Calculated properties

Calculations on an O atom (bonded to 2 In and 1 Ga; 3.60 Å from the defect) at an O vacancy (charge +2; the missing O was bonded to 3 Ga; nearest metals Ga at 2.2 Å, Ga at 2.5 Å, Ga at 2.6 Å, Ga at 2.8 Å and Ga at 3.1 Å) in amorphous In-Ga-O with In:Ga = 2:1 with r2SCAN (remark: such values missed their lab check; a learned potential made the glass; the structure isn't a minimum in HSE06) yield an oxygen-17 quadrupolar coupling C_Q of 4.98 MHz and a quadrupolar asymmetry parameter η<sub>Q</sub> of 0.59.
Calculations on outward O diffusion at CoSi<sub>2</sub>(110) (Co/Si termination) (oxygen at 1.2 atoms per nm², moving from its lowest energy minimum at depths of 2.15 to 4.3 Å to its lowest at depths up to 2.15 Å) with rev-vdW-DF2 (remark: not checked against measurements; not the effective barrier, as the route passes a lower minimum that would trap the atom) yield a saddle-point energy relative to the initial site, ZPE not included of 0.73 eV.
Calculations on t-phase Hf<sub>0.5</sub>Zr<sub>0.5</sub>O<sub>2</sub> (P42/nmc) doped with 12.5% Ta (cation-site basis) and 6.25% N (anion-site basis) (zero stress, one Hf<sub>14</sub>Zr<sub>14</sub>Ta<sub>4</sub>O<sub>60</sub>N<sub>4</sub> special quasirandom structure (SQS)) with r²SCAN+rVV10 (remark: the tetragonal cell is distorted, and is tetragonal only on average; the atoms moved further after the cell was relaxed, which leaves some stress) yield a mean Born dynamical charge of Ta of 5.99 e, a mean Born dynamical charge of Hf of 5.33 e, a mean Born dynamical charge of Zr of 5.44 e, a mean Born dynamical charge of O of -2.70 e and a mean Born dynamical charge of N of -3.19 e.
Calculations on the reaction SiCl3* + H* → SiCl2* + HCl(g) (elimination from an adsorbed fragment; the group's Cl leaves with the other site's H) at two neighbouring atoms of a step's edge (Si-SiCl3 and Si-H) on stepped Si(001)-(2×1) with nonrebonded SB steps, H-terminated except at the reaction site (A = 4.73 nm² per surface cell) with HSE06-D3(BJ)//r²SCAN+rVV10 (remark: not checked against measurements; a lower path may exist) yield an activation barrier of 3.23 eV.
Calculations on an O atom (bonded to 4 Ga; 2.57 Å from the defect) at interstitial H (charge -1; as H on metal; nearest metals Ga at 1.5 Å, Ga at 2.2 Å, Ga at 2.7 Å, Ga at 2.8 Å and Ga at 2.9 Å) in amorphous Ga<sub>2</sub>O<sub>3</sub> with r2SCAN (remark: such values missed their lab check; a learned potential made the glass; usually not the lowest form at this charge) yield an oxygen-17 quadrupolar coupling C_Q of 2.35 MHz and a quadrupolar asymmetry parameter η<sub>Q</sub> of 0.36.
With HSE06, we obtain for an O vacancy near the polar 4H-SiC/SiO<sub>2</sub> interfaces (model 3) (1.1 Å inside the amorphous SiO<sub>2</sub> layer from interface 1, which it forms with the Si face ((0001)) of 4H-SiC, at a site with 2 bonds to Si) (remark: one site in one model; this method missed its lab check) a U_eff = E(q+1) + E(q−1) − 2E(q) at q = +1 of -0.26 eV and a U_eff = E(q+1) + E(q−1) − 2E(q) at q = 0 of 3.02 eV.
Calculations on a free-standing Hf<sub>0.5</sub>Zr<sub>0.5</sub>O<sub>2</sub> slab (parent phase: polar orthorhombic Pca21, orientation: (001), cation layers: 6) (polar along c, Hf and Zr alternating plane by plane, 1×2 supercell, 2 OH⁻ added to the positive end and 2 H⁺ added to the negative end of the polarization, 2 Ga replacing Hf and 1 missing O per 53 Å² cell, dopants placed in the outermost cation layer at the positive end) with PBEsol on r²SCAN+rVV10 geometries (remark: not checked against measurements; sensitive to the arrangement of H) yield a Δ[E<sub>vac</sub>(+P face) − E<sub>vac</sub>(−P face)] on doping of 0.06 eV.
Calculations on C on Si's site next to interstitial H in zinc-blende SiGe (space group F-43m) (an ordered alloy, net spin 1 μB at charge 0 and 0 μB at charge -1, in a metastable form at charge -1) with HISS (remark: the same atoms are lower as another defect; from an extrapolated curve; such barriers missed their lab check, and real ones can be far lower) yield a classical hole capture barrier at charge -1 from the configuration coordinate diagram of 0.78 eV.
With HSE06, we obtain for a missing Si atom close to the HfO<sub>2</sub>/Si(001) heterointerface (in Si, 1.7 Å from interface 1 (upper Si(001) face in contact with HfO<sub>2</sub>), site coordinated by 4 Si) (remark: one site in one model; one charge is only metastable; the defect moves or rebonds away from this site; includes a wider rearrangement of the stack; the carrier is trapped on other atoms nearby; this method missed its lab check; includes rebonding) an E(q = -1, geometry of q = -2) − E(q = -1, relaxed geometry) of 0.47 eV and a mass-weighted atomic displacement on charge capture or emission, ΔQ (-1/-2) of 22.2 amu^½ Å.
With r²SCAN+rVV10//rev-vdW-DF2, we obtain for H<sub>2</sub>O<sub>2</sub>(ads) → OOH(ads) + H(ads) on Rh(111) at a PF<sub>3</sub> precoverage of 3.0 nm⁻² (in-plane cell area 1.01 nm²) (remark: not checked against measurements; an adsorbed state may be short-lived; the slab's lower magnetic state isn't used) a Δ<sub>r</sub>E for separately adsorbed species of -0.27 eV.
With HSE06 on r²SCAN geometries, we obtain for a Ga atom (bonded to 4 O; 3.61 Å from the defect) at an O vacancy holding one H (charge -1; as H on metal; the missing O was bonded to 3 Ga; nearest metals Ga at 1.6 Å, Ga at 2.1 Å, Ga at 2.2 Å, Zn at 3.2 Å and Ga at 3.6 Å) in amorphous Ga-Zn-O with Ga:Zn = 5:1 (remark: such values missed their lab check; a learned potential made the glass; metals trap two of the electrons) a ⁷¹Ga quadrupole coupling C_Q (eQV_zz/h) of -27.5 MHz.
With HSE06, we obtain for substitutional titanium on the hafnium site neighboring substitutional calcium on the hafnium site (Ti<sub>Hf</sub>–Ca<sub>Hf</sub>) in monoclinic HfO<sub>2</sub> (charge -1, spin 1/2, about C1 symmetry, nucleus: O with 3 Hf at 2.05 to 2.13 Å, 2.73 Å from the atom with the most spin) (remark: this charge is never the stable one; the sign means little, as η is near 1) an oxygen-17 quadrupole coupling constant (QCC) of 0.72 MHz and an electric field gradient asymmetry parameter of 0.91.
Calculations on the Al-F complex (substitutional Al and off-center substitutional F on two Ru sites) in ruthenium metal (Ru) (space group P6$_3$/mmc, hexagonal) (supercell of 96 sites, pair distance 1.83 Å, ideal sites 2.71 Å apart, 3 shared host neighbours, F with 4 neighbouring Ru) with r2SCAN yield a relaxation volume difference ΔΩ<sub>rel</sub> (pair minus sum of isolated defects) of 0.3 Å3, a greatest distance moved by a host atom of 0.13 Å, a Bader charge on Al of 2.11 e, a d<sub>min</sub>(Al-Ru) of 2.60 Å, an off-centre shift of aluminum relative to its lattice site of 0.18 Å and a Bader charge on F of -0.84 e.
Calculations on an O atom (bonded to 2 In and 1 Zn; 3.63 Å from the defect) at an O vacancy holding one H (charge +1; as H on metal; the missing O was bonded to 4 In; nearest metals In at 2.0 Å, In at 2.4 Å, In at 2.5 Å, In at 2.7 Å and Zn at 3.1 Å) in amorphous In-Zn-O with In:Zn = 5:1 with r2SCAN (remark: not checked against measurements; a learned potential made the glass; without the cell's charged background, about 0.2 eV higher per unit of positive charge; with the core hole its sign may differ) yield an initial-state ΔBE(O 1s) vs. the O mean in the defect-free film of 0.35 eV and an initial-state O 1s core-level binding energy shift relative to the same atom in the defect-free structure of -0.04 eV.
With PBEsol, we obtain for Y in the symmetric tilt Σ3(111)/[1-10] GB of fcc Cu (one impurity atom per 0.66 nm²) (remark: the same calculation in r2SCAN missed its lab check) a solute binding energy at the most stable site relative to a substitutional site in bulk Cu, negative if bound of 0.09 eV.
With r²SCAN+rVV10, we obtain for a 4-atom Nb cluster on β-Si3N4(10-10) with 4.5 NH2 and 4.5 NH per nm² (lowest form found, unreacted with the surface) (remark: this method missed its lab check; rests on an intact structure that is metastable against reacting with the surface) an E<sub>b</sub> = [n E<sub>adatom</sub>/slab − E<sub>cluster</sub>/slab − (n − 1) E<sub>slab</sub>]/n of 2.07 eV, an E<sub>f</sub>/atom, referenced to the bulk metal of 2.95 eV, a binding energy per atom relative to free atoms (positive = bound) of 3.81 eV and an E_2 + E_2 − E<sub>N</sub> (adsorbed clusters, N the total number of atoms) of 3.32 eV.